Calculated properties

Pd$_{8}$Sc$_{2}$Si (space group Immm) by r2SCAN -> absorption of a small sphere in water (400 to 700 nm) 13 μm²/μm³, absorption of a small sphere in water (700 to 1350 nm) 5.5 μm²/μm³
MoCs$_{2}$BrCl$_{5}$ (space group I4mm) by r²SCAN+U+rVV10 shifted to the HSE06 gap -> refractive index at long wavelengths 1.92, electronic permittivity 3.68, refractive index at 589 nm 2.03, birefringence at long wavelengths 0.057, birefringence at 589 nm 0.128, onset of direct absorption at 1 per μm 2.52 eV
Bi$_{4}$Pt$_{3}$RhBa$_{2}$ (space group P$\bar{4}$m2) by r²SCAN+rVV10 -> states at the Fermi level 0.60 per eV per atom
dissakisite-(La) (CaLaMgAl$_{2}$Si$_{3}$O$_{13}$H) by HSE06 -> computed band gap 6.92 eV
AmAl$_{2}$LaO$_{6}$ (space group Imm2) by r2SCAN -> nearest neighbours (Al–O) 1.89 Å, nearest neighbours (Am–O) 2.42 Å, nearest neighbours (La–O) 2.44 Å
YRuH5 (space group Immm) by r2SCAN -> mean Bader charge (Y) 2.03 e, mean Bader charge (Ru) 0.15 e, mean Bader charge (H) -0.44 e
NaHgAsO4 (space group Cmcm) by r2SCAN -> electron mass (along c) 0.19 m_e, electron mass (along b) 0.49 m_e, electron mass (along a) 0.67 m_e
Zn$_{2}$GeSiN$_{4}$ (space group I$\bar{4}$2m) by HSE06 -> computed least direct gap 3.29 eV, computed band gap with spin-orbit coupling 3.22 eV
Ir$_{4}$LaGe$_{2}$ (space group P4$_{2}$/mnm) by r2SCAN -> absorption of a small sphere in water (400 to 700 nm) 11 μm²/μm³, absorption of a small sphere in water (700 to 1350 nm) 3.2 μm²/μm³
SnMg$_{2}$Tl$_{3}$Cl$_{9}$ (space group P$\bar{3}$m1) by r²SCAN shifted to the HSE06 gap + spin-orbit coupling -> onset of direct absorption at 1 per μm 3.76 eV, computed onset above band gap 0.23 eV, onset of direct absorption at 10 per μm 4.51 eV, direct absorption at 589 nm 0.00 per μm, efficiency of an ideal solar cell 0.5 μm thick by direct absorption 0.4 %
GaIr$_{2}$Sc$_{2}$ (space group Immm) by r2SCAN -> computed band gap 0.00 eV
ScAgLi$_{2}$Br$_{6}$ (space group R3) by HSE06 -> computed least direct gap 3.93 eV, computed band gap with spin-orbit coupling 3.77 eV
Ag$_{2}$PdMg$_{6}$ (space group P$\bar{3}$m1) by r2SCAN -> electrons per atom (filled shells, Pd 4d) 9.7, band centre from the Fermi level (filled shells, Pd 4d) -3.01 eV, electrons per atom (filled shells, Ag 4d) 9.9, band centre from the Fermi level (filled shells, Ag 4d) -5.42 eV
C15H13Br2CoN5S (space group P-1) by r²SCAN+rVV10 -> net moment 0.00 μB per atom
Na$_{11}$K (space group P6/mmm) by r2SCAN -> volume 40.6 Å³ per atom
Y$_{2}$LaSi$_{4}$ (space group Immm) by r2SCAN -> width of hyperbolic range 0.00 eV, mean interband ε2 from 800 to 2500 nm 29